Simulation summary

Within LDA, Ag2CeN2 [P-3m1] (+2.4% biaxial strain in the (0001) plane) is found to have a calculated band gap of 0.00 eV.
CsCl-type strontium monotelluride (at 2 GPa) was studied in M06-SX, where its mean electron mass equals 0.34 m_e.
Within PET-OMat-S (machine-learned potential), Lu$_4$GeAsSe$_2$ [P2/m] is found to have a shear modulus (Hill average) of 47.91 GPa, a Young's modulus (Hill average) of 118.7 GPa, a Poisson's ratio (Hill average) of 0.239, a longitudinal speed of sound in a polycrystal of 3.939 km/s, a transverse speed of sound in a polycrystal of 2.307 km/s and an elastic Debye temperature of 267.1 K.
LaZr [Pm-3m] was studied in PET-MAD-S 1.6 (machine-learned potential), where its energy of formation equals 0.26 eV/atom.
Within SevenNet-0 (machine-learned potential), TaNbW2 [Pmmm] is found to have a shear modulus (Hill average) of 43.58 GPa, a Young's modulus (Hill average) of 123.6 GPa, a Poisson's ratio (Hill average) of 0.418, a longitudinal speed of sound in a polycrystal of 4.463 km/s, a transverse speed of sound in a polycrystal of 1.674 km/s and an elastic Debye temperature of 219.4 K.
Within MACE-MPA-0 (machine-learned potential), Hf$_4$N$_2$O$_5$ [I4cm] is found to have an elastic constant C44 of 84.72 GPa, a Poisson's ratio (Hill average) of 0.283, a longitudinal speed of sound in a polycrystal of 5.851 km/s, a transverse speed of sound in a polycrystal of 3.220 km/s and an elastic Debye temperature of 469.8 K.
Mn2AlB2 MAB phase [Cmmm] (-2% uniaxial strain along [001]) was studied in HISS (remark: doubtful: the run may have ended in a false, metastable or unconverged electronic or spin state), where its net moment equals 0.32 μB/atom.
Within PBEsol, V6SnSi [Pm-3] is found to have a density of states within about 0.2 eV of the Fermi level of 1.416 states/eV per atom, a shear modulus (Hill average) of 65.04 GPa, a Young's modulus (Hill average) of 175.2 GPa, an elastic constant C11 of 285.2 GPa, an elastic constant C12 of 142.6 GPa and an elastic constant C44 of 61.16 GPa.
stannite-type CuMn$_2$InSe$_4$ was studied in MS-PBEl, where its largest spin moment on one atom equals 4.344 μB.
Within r2SCAN, Ca$_2$Sn$_3$O$_8$ [C2/m] is found to have a shear modulus (Hill average) of 51.93 GPa, a Young's modulus (Hill average) of 136.4 GPa, a Poisson's ratio (Hill average) of 0.314, a longitudinal speed of sound in a polycrystal of 6.086 km/s and a transverse speed of sound in a polycrystal of 3.171 km/s.
ordered Ba$_{0.5}$SrCa$_{0.5}$SnTiO$_6$ [R3m] was studied in PBEsol, where its mean electron mass equals 1.28 m_e.
FeC$_4$O$_4$ [Ibam] (on the lattice of RuC4O4) was studied in CAM-B3LYP, where its calculated band gap equals 5.52 eV.